First-principles data

With GGA-PBEsol, we obtain for Cl6LaNa3 (R-3) (remark: without LO-TO splitting) a highest phonon wavenumber at q = 0 (without LO–TO splitting) of 254 cm-1.
With HSEsol, we obtain for Cu5Mg (C2/m) a calculated band gap of 0.00 eV.
Calculations on the neutral P_Ga defect (next to 3 As and 1 P) in AsGa3PSb (P3m1) (36-atom supercell, elemental reference states) with r2SCAN+D3(BJ)-ATM yield a defect formation energy of 2.74 eV.
Calculations on the (100) Li2O6RuSn surface (Pnn2) (9.8 Å thick) with HSE yield an electron affinity of 5.83 eV.
Calculations on the neutral Al_As defect (site 2 of 2) in Al2AsGaN2 (P1) (24-atom supercell, elemental reference states) with r2SCAN+SOC (remark: doubtful: it includes the strain energy of another functional's geometry) yield a defect formation energy of 3.23 eV.
With r²SCAN, we obtain for the Cl_B defect in potassium hexaboride (KB6) (Pm-3m) (1 in every 24 substituted) a lattice constant a of 4.283 Å, a mean distance between the dopant and its 5 nearest neighbours of 2.298 Å and a ΔV/V (per-atom volumes) of 5.083 %.
With B3LYP, we obtain for Cl6PuRb2 (P-3m1) a calculated occupied-unoccupied gap of 3.135 eV and a maximum local spin moment of 4.227 μB.
Calculations on NbAu2 (I4/mmm) with OFR2 yield a density of states N(E) averaged over approximately E_F ± 0.4 eV of 0.693 states/eV per atom.